Computed values

ordered Sr0.2Ca0.8O (C2/m), calculated at 300 K / DFT (r2SCAN) / a-axis lattice thermal conductivity: 7.7 W m-1 K-1 / κL along b: 9.6 W m-1 K-1 / lattice part of the thermal conductivity along c: 6.8 W m-1 K-1
SnGeO3 (C2/c), at 300 K / DFT (r2SCAN) / κ_lat: 2.9 W m-1 K-1 / isotopically pure lattice thermal conductivity: 2.9 W m-1 K-1 / polycrystalline lattice thermal conductivity (100 nm grain size): 2.3 W m-1 K-1 / lattice thermal diffusivity αL: 1.3 mm²/s / volumetric heat capacity at constant volume: 2.22 MJ/(m³ K) / anharmonic phonon linewidth as a percentage of phonon frequency (weighted by heat capacity): 4.6